Computed values

- InGaZnO4 with an amorphous structure, Ga atom (bonded to 4 O; 3.60 Å from the defect) at interstitial H (charge +1; as a hydroxyl; nearest metals Zn at 2.4 Å, Ga at 2.5 Å, In at 2.8 Å, In at 2.9 Å and Zn at 2.9 Å): DFT (r2SCAN) (remark: such values missed their lab check; a learned potential made the glass; includes a lasting rearrangement of the glass) C_Q(⁷¹Ga) 26.8 MHz, ηQ 0.12